{"compound": "SiO2(101) surface (α-cristobalite) bearing 4.9 OH/nm² as single silanols", "system": "reaction O-H* + Si(nPr)Cl3 → O-SiCl3* + C3H8 (first ligand exchange), 1.63 nm² cell", "method": "ωB97M-V//r2SCAN+rVV10", "remark": "r2SCAN+rVV10 missed its lab check on barriers", "activation barrier relative to the adsorbed state [eV]": 2.11, "TS energy vs. separated reactants [eV]": 1.48, "backward barrier from the adsorbed products [eV]": 3.08, "overall barrier height, largest energy difference between any state and a later, higher one, counting desorption [eV]": 2.11}
{"compound": "Si(111), with one F on each top Si atom", "system": "etch step (*Si)3Si• + HBr(g) → (*Si)3SiBr + H(g) (the dangling bond taking Br from HBr), 1.15 nm² cell", "method": "RPBE//r2SCAN+rVV10", "remark": "r2SCAN+rVV10 missed its lab check on barriers; semilocal DFT tends to lower or remove radicals' barriers", "activation barrier relative to the adsorbed state [eV]": 0.74, "E_TS relative to the separated reactants [eV]": 0.76, "backward barrier from the adsorbed product state [eV]": 0.08, "maximum energy climb along the path through desorption, from any state to a later one [eV]": 0.76}